r²SCAN run on Ta5Ti2 (No. 166), +1% uniaxial strain along [11-20] finished: mean atomic volume = 18 Å^3/atom
PBEsol run on Al6CuPt (No. 123), at 6 GPa finished: mean atomic volume = 14 Å^3/atom